rev-vdW-DF2 gives an ordered monolayer of the thiol C4H10S (R-SH → RS* + ½ H2, R = butyl) on pristine Re(0001) (3.81 molecules per nm², 1 per cell) (remark: this kind of calculation missed its lab check) a monolayer height, measured from the uncoated surface's highest atom to the molecules' highest atom with H omitted of 5.6 angstrom.